## HfTaAu [P4/nmm]
LDA (VWN) results
D(E) averaged from about 0.2 eV below to about 0.2 eV above EF: 0.792 states/eV per atom

## NbTiZnIn [P4mm]
DFT-LDA results
D(E) averaged from about 0.2 eV below to about 0.2 eV above EF: 0.642 states/eV per atom
avg. Fermi velocity vF: 3.426 10⁵ m/s

## Cu₃PtGa₄ [P4/mmm]
optB88-vdW results
remark: doubtful
D(E) averaged from about 0.2 eV below to about 0.2 eV above EF: 0.337 states/eV per atom

## GaTiO [P4/nmm]
OFR2 results
D(E) averaged from about 0.2 eV below to about 0.2 eV above EF: 0.458 states/eV per atom

## SnSiC₃ [R3̄m], at the lattice parameters of GeSiC₃
DFT-LDA results
D(E) averaged from about 0.2 eV below to about 0.2 eV above EF: 0.110 states/eV per atom

## ReB₂ [R3̄m], biaxial ε∥ = -0.8%, (101̄0) plane
DFT (PBEsol) results
D(E) averaged from about 0.2 eV below to about 0.2 eV above EF: 0.271 states/eV per atom
E_strain: 2.625 meV/atom
mean in-plane stress σ∥ (positive = tensile): -6.027 GPa

## YScCTe [P6̄m2]
DFT-LDA results
D(E) averaged from about 0.2 eV below to about 0.2 eV above EF: 0.279 states/eV per atom

## PdTe2 [P-3m1], -2.25% uniaxial strain along [0001]
LDA (VWN) results
D(E) averaged from about 0.2 eV below to about 0.2 eV above EF: 0.492 states/eV per atom
avg. Fermi velocity vF: 6.414 10⁵ m/s

## Hf₄InC₂As [P6̄m2]
HSE06 hybrid DFT results
D(E) averaged from about 0.2 eV below to about 0.2 eV above EF: 0.334 states/eV per atom

## Ta₂NbAsP₂ [Amm2], uniaxial [001] strain of -3%, laterally clamped
HSE06 hybrid DFT results
D(E) averaged from about 0.2 eV below to about 0.2 eV above EF: 0.128 states/eV per atom
E_strain: 14.45 meV/atom
axial stress under uniaxial loading (tensile positive): -9.965 GPa

## Hf2MoIn [P4/mmm], at 2 GPa
DFT (PBEsol) results
D(E) averaged from about 0.2 eV below to about 0.2 eV above EF: 0.556 states/eV per atom
avg. Fermi velocity vF: 4.312 10⁵ m/s

## Ta₂MoSi [P4₂/mmc]
BEEF-vdW results
D(E) averaged from about 0.2 eV below to about 0.2 eV above EF: 0.469 states/eV per atom

## Cu₂Ga [P3̄m1]
MS-PBEl results
remark: doubtful: this method may have relaxed the cell to another structure than the given one
D(E) averaged from about 0.2 eV below to about 0.2 eV above EF: 0.192 states/eV per atom

## VPt₂Ni₂ [C2/m]
optB88-vdW results
D(E) averaged from about 0.2 eV below to about 0.2 eV above EF: 1.386 states/eV per atom

## HfZrCS [P6₃mc]
rev-vdW-DF2 results
D(E) averaged from about 0.2 eV below to about 0.2 eV above EF: 0.201 states/eV per atom

## La₂Pt₂Hg [Immm]
HSE06 hybrid DFT results
D(E) averaged from about 0.2 eV below to about 0.2 eV above EF: 0.400 states/eV per atom
VRH shear modulus G: 29.57 GPa
modulus of elasticity (Hill average): 79.94 GPa
VRH Poisson's ratio: 0.352
longitudinal acoustic velocity (polycrystalline average): 3.283 km/s
vt (polycrystal): 1.570 km/s